First-principles data

When CuMoO₄-III (space group #2) is calculated with r²SCAN, the mass per unit volume is 5.56 g/cm3, the decomposition energy ΔEd (compound minus competing phases) is -7 meV/atom and the cohesive energy Ec is 5.13 eV per atom.